Calculated properties

Calculations on cubic In1 Ni3 (Pm-3m, cubic) (shear strain of +4.5% between the [001] and [110] directions) with DFT-HSE06 yield a DOS within ~0.2 eV of E_F of 0.317 states/eV per atom, a spin polarization near the Fermi level of -6.02 %, a maximum local spin moment of 0.581 μ_B, an E_strained − E_unstrained of 8.329 meV atom⁻¹ and a tangential stress of 4.402 GPa.

Calculations on hexagonal Pd1 Sn1 (P6/mmm, hexagonal) (lattice fixed to that of AgSn) with DFT-r2SCAN (remark: doubtful) yield a DOS within ~0.2 eV of E_F of 0.660 states/eV per atom.

Calculations on FeIr4In3 (P4/mmm) with r2SCAN+rVV10 yield a DOS within ~0.2 eV of E_F of 0.351 states/eV per atom, a spin polarization near the Fermi level of -26.50 % and a maximum local spin moment of 3.501 μ_B.

With DFT-PBEsol, we obtain for hexagonal Lu1 Sc1 Zr6 (P-6m2, hexagonal) a DOS within ~0.2 eV of E_F of 0.811 states/eV per atom.

With DFT-PBEsol, we obtain for orthorhombic Bi1 La2 Te2 Y1 (Imm2, orthorhombic) a DOS within ~0.2 eV of E_F of 0.551 states/eV per atom, a G_Hill of 28.33 GPa, a Hill-averaged Young's modulus of 73.56 GPa, an isotropic Poisson ratio (VRH) of 0.298, a longitudinal wave velocity of the polycrystalline aggregate of 3.700 km s⁻¹ and a transverse wave speed c_T in a polycrystalline solid of 1.985 km s⁻¹.

With DFT-PBEsol, we obtain for orthorhombic Co6 Fe1 Pd1 (Pmm2, orthorhombic) a DOS within ~0.2 eV of E_F of 0.934 states/eV per atom, a spin polarization near the Fermi level of -67.13 % and a maximum local spin moment of 2.602 μ_B.

Calculations on tetragonal Ba1 Cd1 Pt1 (P4/nmm, tetragonal) ((001) biaxial strain, ε = +2.4%) with r2SCAN+rVV10 yield a DOS within ~0.2 eV of E_F of 0.248 states/eV per atom.

Calculations on orthorhombic Cu1 Si1 V2 (Ama2, orthorhombic) (lattice fixed to that of V2CuGa) with DFT-r2SCAN (remark: doubtful) yield a DOS within ~0.2 eV of E_F of 0.786 states/eV per atom.